Calculated properties

* GaCl (gallium monochloride) (space group Cmcm): PBE magnetization M 0.0 μB/atom
* RbBaNbO4 (space group P-3m1): PBE E_f -2.6 eV atom⁻¹
* AlCd2LiS4 (space group Pm): HSEsol magnetization M 0.0 μB/atom
* B3NaS (space group P4/mbm): PBE mass per unit volume 2.15 g/cm3, E_coh 4.93 eV atom⁻¹
* CaFe2Se4 (space group P4/nbm): r2SCAN average volume per atom 24 A^3/atom
* Mg(OH)Br (space group P63mc): PBE magnetization M 0.0 μB/atom
* Bi2O2Se (bismuth oxyselenide) (space group I4/mmm): G0W0@r²SCAN (with r²SCAN's spin-orbit coupling added) theoretical lowest direct G₀W₀ quasiparticle gap including SOC 1.77 eV, theoretical G₀W₀+SOC gap difference Eg(direct) − Eg(fundamental) 0.79 eV
* anti-CdCl2-type Cs2O (space group R-3m): vdW-DF3-opt2 magnetization M 0.0 μB/atom
* V2N (divanadium nitride) (space group Pnnm): derived from PBEsol and from the RPA on formation and cohesion (on PBE's orbitals) RPA correction to the formation energy 0.17 eV atom⁻¹
* CoFeH2O4 (space group P-1): r2SCAN incompressibility 183 GPa
* H7IrYb (space group P-4): r²SCAN+D4 magnetization M 0.0 μB/atom
* Cl3CsHg (space group P3121): r²SCAN+rVV10 mass per unit volume 4.74 g/cm3, formation energy with respect to competing phases -15 meV per atom, E_coh 2.59 eV atom⁻¹